Co₄CdMgO₆ in P3m1 (+0.75% biaxial strain in the (0001) plane) was studied in DFT (PBE), where its highest spin magnetic moment among all atomic sites equals 2.543 μ_B, its strain-induced change in total energy equals 0.817 meV per atom and its mean in-plane stress σ∥ (positive = tensile) equals 1.298 GPa.
Within DFT (PBE), a sheet of Pt3SSe5 is found to have a unit-cell parameter a of 3.716 Å, a unit cell dimension b of 19.31 Å, a mean nearest-neighbour distance of 2.488 Å and a distance between the outermost atomic planes of 2.732 Å.
Hf₂CN in C2/m (C2/m order) was studied in r2SCAN meta-GGA (remark: doubtful: it includes the strain energy of another functional's geometry), where its heat of formation equals -1.38 eV atom⁻¹.
Within WC, spinel Al₂CdS₄ is found to have a heat of formation of -1.02 eV atom⁻¹.
ordered Ga₀.₇₅Al₀.₂₅N in P3m1 (+3% biaxial strain in the (0001) plane, other dimensions held) was studied in DFT (PBEsol), where its softest optical mode frequency at q = 0 (negative if unstable) equals 108.4 cm⁻¹.
YLa₃N in Pm3̄m (on the lattice of La3InN) was studied in DFT (PBEsol), where its density of states within about 0.2 eV of the Fermi energy equals 0.971 states/eV per atom.
Within HSE06@PBE, Mo₂W₂S₇Se in P3m1 (at 2 GPa) is found to have a calculated band-gap energy of 1.18 eV.
PdPtSi₂ in P2₁/m (-2% biaxial strain in the (010) plane) was studied in DFT (PBEsol) (remark: without LO-TO splitting), where its top zone-centre optical mode equals 400 cm⁻¹.
Within rSCAN, ordered Ge₀.₇Si₀.₃ in R3m (at 2 GPa) is found to have a calculated Eg^dir of 0.908 eV.
Within DFT-LDA, VTiCN in R3m is found to have a density of states within about 0.2 eV of the Fermi energy of 0.412 states/eV per atom and a Fermi-surface average of vF of 4.351 10⁵ m/s.
Co₃Pr₂Ge₅ in Ibam was studied in DFT (PBE), where its volume equals 17.4 Å3/atom.
Mg2Nb in Fddd was studied in DFT (PBEsol), where its volume equals 21.2 Å3/atom.
Within DFT-LDA, NbTaRb₂O₆ in P4/mmm is found to have a calculated Eg^dir of 1.791 eV.
A two-dimensional (2D) nanosheet of MoSTe was studied in HSEsol (remark: doubtful: the step to a band edge, which was taken from another method's bands, may not hold here), where its calculated band-gap energy equals 0.29 eV.
Within DFT-LDA, C15 Al₂Y (on the lattice of CaAl2) is found to have a density of states within about 0.2 eV of the Fermi energy of 0.607 states/eV per atom.
Mo₂WNb₂ in C2/m (+1.2% uniaxial strain along [010]) was studied in PET-MAD-S 1.6 (machine-learned potential), where its volume equals 16.7 Å3/atom.
ordered Hf₀.₇₅Zr₀.₂₅N in Pm3̄m was studied in DFT-LDA, where its density of states within about 0.2 eV of the Fermi energy equals 0.309 states/eV per atom.
TaNbO5 in Pmn21 (+1.5% biaxial strain in the (001) plane) was studied in HSE06@PBE, where its calculated band-gap energy equals 4.04 eV.
IrRuLi₄O₆ in C2 (+2.4% biaxial strain in the (010) plane) was studied in TPSS, where its net magnetic moment μ equals 0.25 μ_B/atom.
Within DFT (PBEsol), MoVNb₂Ta₂N₆ in P6̄ is found to have a volume of 10.7 Å3/atom.
Within HSE06 hybrid DFT, a sheet of Sc2Ge2Se5 (+1% biaxial strain in its plane) is found to have a CBM depth below vacuum of 4.72 eV.
Si₃CO₈ in C2 (+1.5% biaxial strain in the (001) plane) was studied in GW (G0W0 from PBE), where its calculated Eg^dir equals 8.845 eV.
ordered InSe₀.₇₅S₀.₂₅ in Pm3̄m (-1.5% uniaxial strain along [111]) was studied in DFT (PBEsol), where its unit-cell parameter a equals 5.759 Å, its density ρ equals 6.334 g cm⁻³, its mean nearest-neighbour distance equals 2.879 Å, its minimum first-shell coordination distance d_min of S equals 2.879 Å, its d_max from S to its first coordination shell equals 2.879 Å and its avg. transverse strain εT equals 0.635 %.
AlGa₅N₄P₂ in P3m1 (-1.5% biaxial strain in the (0001) plane) was studied in PET-MAD-S 1.6 (machine-learned potential), where its volume equals 13.5 Å3/atom.